First-principles data

crystal; symmetry; functional; result
SrCuSb2O5; P-3; PET-MAD, harmonic, on a structure that the potential relaxed and DFT didn't; "minimum optical mode frequency at Γ from a machine-learning force field (MLFF, imaginary modes negative) 18 cm⁻¹; highest Γ-point phonon frequency without LO-TO splitting (machine-learning potential) 689 cm⁻¹; phonon ω_min over cell-doubling q (ML potential, < 0 if imaginary) 6 cm⁻¹; largest imaginary phonon frequency from a machine-learning potential (given as negative, 0 if none) 0 cm⁻¹; highest phonon frequency from a machine-learned interatomic potential 690 cm⁻¹; average phonon frequency from a machine-learning interatomic potential 332 cm⁻¹"
TaVGe2; Pbam; PET-OMat, harmonic, on a structure that the potential relaxed and DFT didn't; "minimum optical mode frequency at Γ from a machine-learning force field (MLFF, imaginary modes negative) 48 cm⁻¹; highest Γ-point phonon frequency without LO-TO splitting (machine-learning potential) 344 cm⁻¹; phonon ω_min over cell-doubling q (ML potential, < 0 if imaginary) 41 cm⁻¹; largest imaginary phonon frequency from a machine-learning potential (given as negative, 0 if none) 0 cm⁻¹; highest phonon frequency from a machine-learned interatomic potential 345 cm⁻¹; average phonon frequency from a machine-learning interatomic potential 181 cm⁻¹"
K3Na(SeS)(CO3); P3; a learned potential, harmonic, on a structure that the potential relaxed and DFT didn't; "minimum optical mode frequency at Γ from a machine-learning force field (MLFF, imaginary modes negative) 60 cm⁻¹; highest Γ-point phonon frequency without LO-TO splitting (machine-learning potential) 1444 cm⁻¹; phonon ω_min over cell-doubling q (ML potential, < 0 if imaginary) -65 cm⁻¹; largest imaginary phonon frequency from a machine-learning potential (given as negative, 0 if none) -65 cm⁻¹; highest phonon frequency from a machine-learned interatomic potential 1507 cm⁻¹"
NiAlSb; P3m1; PET-MAD, harmonic, on a structure that the potential relaxed and DFT didn't; "minimum optical mode frequency at Γ from a machine-learning force field (MLFF, imaginary modes negative) 6 cm⁻¹; highest Γ-point phonon frequency without LO-TO splitting (machine-learning potential) 350 cm⁻¹; phonon ω_min over cell-doubling q (ML potential, < 0 if imaginary) 3 cm⁻¹; largest imaginary phonon frequency from a machine-learning potential (given as negative, 0 if none) 0 cm⁻¹; highest phonon frequency from a machine-learned interatomic potential 371 cm⁻¹; average phonon frequency from a machine-learning interatomic potential 185 cm⁻¹"
BaLaNbO5; P-1; PET-MAD, harmonic, on a structure that the potential relaxed and DFT didn't; "minimum optical mode frequency at Γ from a machine-learning force field (MLFF, imaginary modes negative) 36 cm⁻¹; highest Γ-point phonon frequency without LO-TO splitting (machine-learning potential) 820 cm⁻¹; phonon ω_min over cell-doubling q (ML potential, < 0 if imaginary) 20 cm⁻¹; largest imaginary phonon frequency from a machine-learning potential (given as negative, 0 if none) 0 cm⁻¹; highest phonon frequency from a machine-learned interatomic potential 824 cm⁻¹; average phonon frequency from a machine-learning interatomic potential 288 cm⁻¹"
SrNbVO6; P21/c; PET-MAD, harmonic, on a structure that the potential relaxed and DFT didn't; "minimum optical mode frequency at Γ from a machine-learning force field (MLFF, imaginary modes negative) 62 cm⁻¹; highest Γ-point phonon frequency without LO-TO splitting (machine-learning potential) 996 cm⁻¹; phonon ω_min over cell-doubling q (ML potential, < 0 if imaginary) 35 cm⁻¹; largest imaginary phonon frequency from a machine-learning potential (given as negative, 0 if none) 0 cm⁻¹; highest phonon frequency from a machine-learned interatomic potential 996 cm⁻¹; average phonon frequency from a machine-learning interatomic potential 361 cm⁻¹"
La4NiSb5; P-4m2; PET-MAD, harmonic, on a structure that the potential relaxed and DFT didn't; "minimum optical mode frequency at Γ from a machine-learning force field (MLFF, imaginary modes negative) -57 cm⁻¹; highest Γ-point phonon frequency without LO-TO splitting (machine-learning potential) 251 cm⁻¹; phonon ω_min over cell-doubling q (ML potential, < 0 if imaginary) -57 cm⁻¹; largest imaginary phonon frequency from a machine-learning potential (given as negative, 0 if none) -57 cm⁻¹; highest phonon frequency from a machine-learned interatomic potential 252 cm⁻¹"
La3Ru7; P321; PET-MAD, harmonic, on a structure that the potential relaxed and DFT didn't; "minimum optical mode frequency at Γ from a machine-learning force field (MLFF, imaginary modes negative) 7 cm⁻¹; highest Γ-point phonon frequency without LO-TO splitting (machine-learning potential) 267 cm⁻¹; phonon ω_min over cell-doubling q (ML potential, < 0 if imaginary) -15 cm⁻¹; largest imaginary phonon frequency from a machine-learning potential (given as negative, 0 if none) -15 cm⁻¹; highest phonon frequency from a machine-learned interatomic potential 267 cm⁻¹"